Simulation summary

## Y₂BiO₂ in I4/mmm, No. 139, Bi-site Zr, site fraction 1/5
r2SCAN results
mean distance from the doped site to its 20 nearest neighbours: 3.717 Å
change in volume per atom: 4.570 %

## CaPtGe in P2₁3, No. 198, Ca-site Ta, site fraction 1/8
PBEsol results
mean distance from the doped site to its 20 nearest neighbours: 3.528 Å
change in volume per atom: -8.179 %